Calculated properties

When the H interstitial in zinc-blende GaAs (charge -1) is calculated with PBEsol (partly with r2SCAN force constants) + T-matrix (remark: not checked against measurements; the defect's scattering is probably a little low; a charged defect's resonance can depend on the cell's size; from a small supercell, whose images affect the defect strongly), the lowest resonant phonon-scattering frequency (sharp or broad, from the scattering phase shifts) is 1.4 THz.

We ran r²SCAN on an O atom (bonded to 1 In and 2 Ga; 2.98 Å from the defect) at interstitial H (charge -1; as a hydroxyl; nearest metals Ga at 2.6 Å, In at 2.7 Å, In at 2.8 Å, In at 3.0 Å and In at 3.4 Å) in amorphous multicomponent oxide with In, Ga and Zn cations in a mole ratio of 3:2:1 (remark: not checked against measurements; a learned potential made the glass; it may ionize in a larger cell; metals trap two of the electrons, and in HSE06 such forms are almost never as stable as charge +1; without the cell's charged background, about 0.2 eV higher per unit of positive charge; with the core hole its sign may differ) and found that its initial-state O 1s binding-energy shift (relative to its element's mean in the defect-free film) is -0.18 eV and its initial-state O 1s binding-energy shift (relative to the same atom without the defect) is 0.01 eV.

When the complex formed by a La-on-Hf substitution and a C-on-O substitution in monoclinic HfO2 (P2_1/c) (in its lowest form at each charge) is calculated with DD-r2SCAN (remark: the supercell may bias an open shell's anisotropy; not checked against measurements), the lowest principal value of the elastic dipole (positive if it expands the crystal) (charge 0) is 16.7 eV, the middle principal value of the elastic dipole (positive if it expands the crystal) (charge 0) is 24.5 eV and the highest principal value of the elastic dipole (positive if it expands the crystal) (charge 0) is 33.5 eV.

We ran optB86b-vdW on r2SCAN geometries on a Mo-on-Al substitution in tetragonal Ru2Al3 (I4/mmm) (the lowest of the inequivalent sites) (remark: not checked against measurements) and found that its solution energy (against bulk Mo and bulk Al) is 1.21 eV.

When the Cr interstitial in tetragonal Ti2CN (I4_1/amd) (an ordered alloy) is calculated with r²SCAN (remark: not checked against measurements), the solution energy (against bulk Cr) is 7.45 eV.

When Mo on Si's site in 4H-SiC (P63mc) (4H polytype, charge +1, spin 1/2, on the quasi-cubic site of Si, about Cs symmetry, nucleus: C with 3 Si at 1.88 to 1.92 Å and 1 Mo at 1.97 Å, 1.97 Å from the atom with the most spin) is calculated with DD-PBE0 on HSE06 geometries, the isotropic ¹³C hyperfine coupling a is -12.4 MHz, the axial ¹³C hyperfine coupling b (A∥ = a + 2b) is 1.34 MHz and the net spin on the atom (in its Voronoi cell) is 0.012 electrons.

We ran r2SCAN with semicore states on a Ga atom (bonded to 4 O at 1.83 to 1.89 Å) (the lower in coupling of 2 such) in a-In-Ga-O (cation ratio In:Ga = 2:1) (defect-free, quenched sample 3) (remark: such values missed their lab check; a learned potential made the glass) and found that its quadrupole coupling C_Q of ⁷¹Ga is -18.0 MHz.

We ran RPBE ΔSCF on r2SCAN+rVV10 geometries on a C atom (in C2H5S; bonded to 2 H, C and S) of reacted EtSH (split into C2H5S (on Ti) and H (on Ti)) on bare Ti(0001) (coverage 0.84 per nm²) (remark: not checked against measurements; other products may be lower) and found that its core-level C 1s binding-energy shift (relative to C bonded to 2 H, C and S in gaseous EtSH, after adding the adsorbate-free surface's work function) is -2.12 eV.

We ran r2SCAN on r2SCAN+rVV10 geometries on one triplet O2 molecule in a-SiO_x with x = 1.5 (simulation cell: Si44O66) (remark: not checked against measurements; the glass is a bond-switching model; the search can miss sites where the gas takes an electron or reacts) and found that its solution energy at the lowest site (from the free gas, negative if bound, median over 5 cells) is -0.09 eV.

When an O atom (bonded to 4 Zn; 3.28 Å from the defect) at an O vacancy holding one H (charge +1; as H on metal; the missing O was bonded to 1 In and 3 Zn; nearest metals In at 2.0 Å, Zn at 2.1 Å, Zn at 2.3 Å, Zn at 3.1 Å and Zn at 3.2 Å) in a-In-Zn-O (cation ratio In:Zn = 1:5) is calculated with r²SCAN (remark: not checked against measurements; a learned potential made the glass; without the cell's charged background, about 0.2 eV higher per unit of positive charge; with the core hole its sign may differ), the initial-state O 1s binding-energy shift (relative to its element's mean in the defect-free film) is 0.62 eV and the initial-state O 1s binding-energy shift (relative to the same atom without the defect) is 0.42 eV.

When the complex formed by a Zr-on-Si substitution and an As-on-Si substitution in α-quartz SiO2 (P3_221) (charge 0, spin 1/2, about C1 symmetry, nucleus: O with 1 Si at 1.63 Å and 1 As at 1.79 Å, 1.79 Å from the atom with the most spin) is calculated with HSE (remark: this charge is never the stable one), the isotropic ¹⁷O hyperfine coupling a is -134 MHz, the axial ¹⁷O hyperfine coupling b (A∥ = a + 2b) is -31.4 MHz, the quadrupole coupling eQVzz/h of ¹⁷O is -6.52 MHz, the field-gradient asymmetry η is 0.45, the net spin on the atom (in its Voronoi cell) is 0.184 electrons and the net s spin on the atom (in its PAW sphere) is 0.016 electrons.

We ran dielectric-dependent range-separated hybrid r2SCAN on an adatom of Ag on free-standing monolayer 1T-HfS2 and found that its most stable charge with Fermi level in mid gap is 1 e, its highest stable charge is 1 e and its lowest stable charge is 0.00 e.